First-principles data

Within DFT-r2SCAN, As₁₃Sb₃₄Se₅₃ glass (remark: a learned potential made the glass) is found to have a static dielectric constant of 22.6. Si₄₇C₁₆N₂₆H₁₁ glass (at.%, 2.764 g/cc) was studied in DFT-r2SCAN (remark: a learned potential made the glass), where its static dielectric constant equals 10.6. amorphous La68Ti25Al7 oxide was studied in DFT-r2SCAN (remark: a learned potential made the glass), where its static dielectric constant equals 23.3. Within DFT-r2SCAN, (Al₂O₃)₀.₈₈(Y₂O₃)₀.₁₂ glass (remark: a learned potential made the glass) is found to have a static dielectric constant of 9.42. 77.3GeO₂·22.7Ta₂O₅ glass was studied in DFT-r2SCAN (remark: a learned potential made the glass), where its static dielectric constant equals 9.66. (La₂O₃)₀.₅₂(Y₂O₃)₀.₃₃(Sc₂O₃)₀.₁₅ glass was studied in DFT-r2SCAN (remark: a learned potential made the glass), where its static dielectric constant equals 22.7. As₁₉Te₁₇Se₅₉S₅ glass was studied in DFT-r2SCAN (remark: a learned potential made the glass), where its static dielectric constant equals 15.2. 68.2Nb₂O₅·18.7La₂O₃·13.1SiO₂ glass was studied in DFT-r2SCAN (remark: a learned potential made the glass), where its static dielectric constant equals 22.1.